RPBE on r2SCAN+rVV10 geometries gives a shorted capacitor of wurtzite Al0.67Sc0.33N (0001) between Ti-ended TiN(111) electrodes (8 cation planes thick, ordered alloy with zigzag chains of the rarer cation, rock-salt TiN strained to fit the film, abrupt single-domain model, polarized from bottom to top, with one added N atom in the top electrode, one per 55 Å², neutral cell) (remark: not checked against measurements; the electrode is strained by up to 5.6%) an added-N formation energy with N$_{2}$ at 0 K as reference, no corrections of 5.34 eV.